DFT results

bare TiN(100) versus amorphous Si3N4 with 4.3 NH2 and 4.3 NH per nm², initial uptake of bis(cyclopentadienyl)ruthenium after the inhibitor butanethiol (100 Pa; a layer with a one-molecule gap in each cell wherever it stays), precursor at 10 Pa; transition-state theory on optB88-vdW//r2SCAN+rVV10 (no better than guessing on published processes) (remark: r2SCAN+rVV10 missed its lab check on sticking probabilities; first steps on ideal surfaces, not a film's selectivity; one patch of a glass that a learned potential made; the limits are for a further step that takes 1 s or no time; the slab has a lower form; this approach missed its lab check on selectivity; uptake on TiN(100) may be too low); lower bound on log10 of the TiN(100):Si3N4 uptake-rate ratio at 150 °C -22.3; lower bound on log10 of the TiN(100):Si3N4 uptake-rate ratio at 250 °C -19.3; lower bound on log10 of the TiN(100):Si3N4 uptake-rate ratio at 350 °C -16.0; upper limit of the base-10 logarithm of the uptake rate on TiN(100) relative to Si3N4 at 150 °C -19.6; upper limit of the base-10 logarithm of the uptake rate on TiN(100) relative to Si3N4 at 250 °C -15.6; upper limit of the base-10 logarithm of the uptake rate on TiN(100) relative to Si3N4 at 350 °C -13.0